At the r2SCAN meta-GGA level, an O atom (neighbours Ga at 1.83 Å (which has 4 O), Ga at 1.93 Å (5 O), Ga at 1.99 Å (5 O); 2.71 Å from the defect) at an O vacancy (charge +2; the missing O was bonded to 1 In and 2 Ga; nearest metals In at 2.0 Å, Ga at 2.7 Å, Ga at 3.0 Å, Ga at 3.2 Å and Ga at 3.7 Å) in InGaZnO4 (amorphous, low density, 4.75 g/cm³) (remark: not checked against measurements; a learned potential made the glass; includes a lasting rearrangement of the glass; without the cell's charged background, about 0.2 eV higher per unit of positive charge; with the core hole its sign may differ) shows an initial-state ΔBE(O 1s) vs. the O mean in the defect-free film of 0.02 eV and an O 1s BE shift (initial state only, same atom, defective minus pristine) of -0.54 eV.